Within r²SCAN molecular dynamics, one impact of a neutral 25 eV Ar atom on β-Si3N4(0001) surface with 6.0 NH2/nm² and 6.0 NH/nm² (incident along the normal, aimed at a point 0.1 Å from the highest Si atom, on a line that passes 0.52 Å from H 0.9 Å above the top and 0.98 Å from N at the top, slab at 0 K) (remark: one trajectory, not a mean) is found to have a final Ek(remaining atoms) at t = 226 fs of 5.29 eV, a final potential energy gain after 226 fs of 7.85 eV and a dissipated energy E_diss from damping that mimics the surrounding solid (end of run, 226 fs) of 8.79 eV.
cubic W (space group Pm-3n) (A15 structure, in tension along [110], other stresses relaxed) was studied in RPBE, where its true tensile stress σ at ε = 15% equals 30.3 GPa.
Within r²SCAN+rVV10, the reaction Al* + 3 F* + 2 CF3COOH(g) → Al vacancy + AlF(CF3COO)2(g) + 2 HF(g) at a top Al atom (originally bonded to 3 O and 3 F) on (0001) surface of fluorinated α-Al2O3, 15.3 F atoms/nm² (1.37 nm² cell) (remark: this method missed its lab check on which materials etch) is found to have a total reaction energy per atom removed of 4.77 eV.
The 96 O atoms in a-Ga-Zn-O (cation ratio Ga:Zn = 2:1) (defect-free, quenched sample 4) was studied in HSE06 on r²SCAN geometries (remark: such values missed their lab check; a learned potential made the glass), where its mean absolute ¹⁷O quadrupolar coupling constant C_Q over all sites equals 4.90 MHz, its mean absolute ¹⁷O C_Q of the 4 OM2 sites (M = metal) equals 5.06 MHz, its mean absolute ¹⁷O C_Q of the 80 OM3 sites (M = metal) equals 5.27 MHz and its mean absolute ¹⁷O C_Q of the 12 OM4 sites (M = metal) equals 2.37 MHz.
Within TASK, a Ga DB (3 N back-bonds) with Si on the Ga site, SiO2 on polar Al0.25Ga0.75N, near-interface (0.5 Å into the Al0.25Ga0.75N from interface 1, the metal face, (0001), of Al0.25Ga0.75N against SiO2) (remark: one site in one model; shallow levels aren't counted; a nearby site is lower; a lower state of another sort isn't counted; the carrier is trapped on other atoms nearby) is found to have a charge state with minimum formation energy at the Al0.25Ga0.75N VBM of 2 e and a stable defect charge state at EF = EC of Al0.25Ga0.75N of -1 e.
Within PW6B95-D3(BJ)//ωB97X-D3(BJ), the product complex of the gas-phase ligand exchange Rh(acac)(cod) + SiH2I2 → Rh(cod)I + SiH2IOC(CH3)(CHC(CH3)(O)) (singlet; acac: acetylacetonate, cod: 1,5-cyclooctadiene) (remark: not checked against measurements) is found to have an enthalpy at 298 K with respect to the infinitely separated reactants of -106.1 kJ mol⁻¹.
Within r²SCAN+rVV10, the band of the bend of OH bonded to two Hf (the 2nd highest in wavenumber of 3 such; one mode per cell) at the reacting site before the step O-H* + SiMe3(NMe2) → O-SiMe3* + HNMe2 on a-HfO2 with 6.7 surface OH sites per nm² (1.2 nm² cell) (remark: not checked against measurements; one small patch, and a learned potential made the glass) is found to have an infrared band strength per cell for out-of-plane polarisation of 0.9 km/mol.
Within r²SCAN, wurtzite AlN with Y on 8.33% of the cation sites ((0001) film at +2% biaxial strain, one quasi-random Al44Y4N48 cell, lowest unconstrained path found for polarization reversal in 48 formula units) (remark: not checked against measurements) is found to have a ferroelectric switching barrier of 62.2 meV per formula unit.
Mg on Ga's site next to a vacancy of P in zinc-blende GaP (space group F-43m) (charge -3, spin 1/2, about Cs symmetry, nucleus: P with 4 Ga at 2.35 to 2.51 Å, 2.51 Å from the atom with the most spin, mean of 2 alike) was studied in HSE06 (remark: the isotropic part lacks core polarization), where its weakest principal phosphorus-31 hyperfine coupling equals 228 MHz, its intermediate-magnitude principal value of the ³¹P hyperfine tensor equals 232 MHz and its largest-magnitude principal value of the ³¹P hyperfine tensor equals 297 MHz.
RuCl2(CO)3 adsorbed on Al/Ru-terminated RuAl(110) was studied in RPBE//rev-vdW-DF2 (remark: the same calculation in rev-vdW-DF2 missed its lab check), where its binding energy to the surface (negative if bound) equals -2.70 eV and its formation energy relative to Ru(s), CH4(g), H2O(g), HCl(g) and H2(g) equals 3.40 eV.
Se-doped AlP (F-43m, 3.8×10²⁰ cm⁻³, 1.56% of P sites substituted) (periodic array of neutral dopants, at the undoped r2SCAN lattice, no spin-orbit coupling) was studied in r²SCAN (remark: not checked against measurements), where its number of conduction electrons per impurity atom equals 1.
gaseous Mo(NCMe)2 (name: bis(acetonitrile)molybdenum) was studied in binary-encounter-Bethe (BEB) theory on Hartree-Fock orbitals with an ωB97M-V threshold (remark: not checked against measurements), where its electron-impact ionisation rate coefficient for Maxwellian electrons at kT = 2 eV equals 7e-16 m³/s, its electron-impact ionisation rate coefficient for Maxwellian electrons at kT = 3 eV equals 4.5e-15 m³/s, its electron-impact ionisation rate coefficient for Maxwellian electrons at kT = 5 eV equals 2.5e-14 m³/s and its electron-impact ionisation rate coefficient for Maxwellian electrons at kT = 10 eV equals 1.2e-13 m³/s.
Within DD-r²SCAN, a vacancy on the oxygen sublattice adjacent to a carbon-for-nitrogen substitution in sinoite (N2OSi2) (in its lowest form at each charge) (remark: not checked against measurements) is found to have a relaxation volume in charge state 0 of -3.8 Å^3.
Within rev-vdW-DF2, the band of the bend of GeH bonded to three Ge (2 modes per cell) beside the reacting site before the step GeH4(g) → GeH3* + H* (at two bonded surface atoms (bare Ge and bare Ge)) on otherwise H-covered Ge(110) (1.4 nm² cell) (remark: not checked against measurements) is found to have an infrared band strength per cell for out-of-plane polarisation of 1.6 km/mol.
Within ωB97X-D3(BJ), the reactant complex of the gas-phase protolysis PtCl2(CO)2 + CH3CH2OH → Pt(CH3CH2O)Cl(CO)2 + HCl (singlet) is found to have a d(Pt–Cl) for the bond broken by the reaction of 2.30 Å, a MBO of the Pt–Cl bond that breaks in the reaction of 0.78, a d(H–O) for the bond broken by the reaction of 0.97 Å, a MBO of the H–O bond that breaks in the reaction of 0.95, a Pt–O distance (bond formed in the reaction) of 3.24 Å and a Pt-O Mayer bond order (bond formed by the reaction) of 0.06.
the reaction (CH3)2NNH2* → CH3N(CH2)NH2* + H* on Ir(111) precovered with 1.9 (Cp) per nm² (1.61 nm² cell) was studied in rev-vdW-DF2 (remark: this method missed its lab check on clean surfaces' barriers; the layer has a lower arrangement that the search missed; any barrier to entering the layer is left out), where its apparent activation barrier, referenced to the gas-phase reactant equals -0.57 eV.